Calculated properties

a single Cu adatom on two layers of pseudomorphic Co on Rh(111) by PBEsol (remark: not checked against measurements; the adatom is metastable, as it's lower once it enters or rearranges the surface; a lower route may have been missed; the added element's arrangement is assumed) => barrier for exchange with a surface atom 0.546 eV